DFT results

cubic cesium lead bromide in Pm-3m, under uniaxial strain of +3% in the [110] direction by DFT (PBEsol) => elastic strain energy 1.579 meV per atom, tension-positive uniaxial stress 0.441 GPa
monoclinic GeSi2O6 in C2, +3% equibiaxial strain in (001) by rigid-ion Morse (force field) => elastic strain energy 5.437 meV per atom, average in-plane stress (σxx + σyy)/2 (tensile > 0) 2.069 GPa
tetragonal Ba2TiSnO6 in P4/mmm, -1.5% equibiaxial strain in (001) by DFT-LDA => elastic strain energy 7.156 meV per atom, average in-plane stress (σxx + σyy)/2 (tensile > 0) -6.183 GPa
monoclinic RbNaH2O2 in Pm, under uniaxial strain of -3% in the [001] direction by SevenNet-0 (machine-learned potential) => elastic strain energy 1.503 meV per atom, tension-positive uniaxial stress -0.961 GPa